Simulation summary

DD-RSH-CAM run on cubic BAs (F-43m), Ag on B's site (remark: less sure for a partly filled d or f shell) finished: transition level above valence band (+1/0) = 0.42 eV, transition level below conduction band (+1/0) = 1.37 eV, transition level above valence band (0/-1) = 0.89 eV, transition level below conduction band (0/-1) = 0.91 eV, transition level above valence band (-1/-2) = 1.47 eV, transition level below conduction band (-1/-2) = 0.32 eV
DD-RSH-CAM run on sphalerite-type CdTe, Ta_Cd (remark: spin-orbit coupling matters here, and is left out; less sure for a partly filled d or f shell; a charge may not be stable) finished: transition level above valence band (+3/+2) = 0.21 eV, transition level below conduction band (+3/+2) = 1.76 eV
HISS run on quartz-type GeO2, P_Ge, net spin 1 μB at charge 0 and 0 μB at charge -1 (remark: one charge is never the lowest (negative U); this method missed its lab check) finished: transition level above valence band (0/-1) = 5.08 eV, transition level below conduction band (0/-1) = 1.84 eV
DD-r2SCAN run on monoclinic ZrO2 (P2_1/c, No. 14), Zr_i, net spin 1 μB at charge +1 and 0 μB at charge 0 finished: transition level above valence band (+1/0) = 5.07 eV, transition level below conduction band (+1/0) = 0.95 eV
r2SCAN+rVV10 run on F_Se in a puckered GeSe single layer without substrate (remark: the same atoms are lower as another defect; an unsure charge correction; such values missed their lab check) finished: transition level above valence band (-1/-2) = 1.97 eV, transition level below conduction band (-1/-2) = -0.36 eV, transition level relative to the vacuum level (-1/-2) = -3.02 eV
DFT-HSE06 run on ordered AlSb0.75As0.25 (P-43m, No. 215), H_Sb, an ordered alloy (remark: spin-orbit coupling matters here, and is left out) finished: transition level above valence band (+2/0) = 0.34 eV, transition level below conduction band (+2/0) = 1.09 eV
DFT-r2SCAN run on BN (F-43m), C on B's site next to Mg on B's site, in its lowest form at each charge (remark: one charge would lose its carrier to a band; not checked against measurements) finished: transition level above valence band (+1/0) = -0.19 eV, pressure coefficient of the transition level's height above the valence band (+1/0) = 0 meV/GPa, pressure coefficient of the transition level's depth below the conduction band (+1/0) = 3 meV/GPa
DFT-r2SCAN run on 4H-SiC, O_C-Al_Si, in its lowest form at each charge (remark: not checked against measurements) finished: transition level above valence band (0/-1) = 2.53 eV, pressure coefficient of the transition level's height above the valence band (0/-1) = 9 meV/GPa, pressure coefficient of the transition level's depth below the conduction band (0/-1) = -6 meV/GPa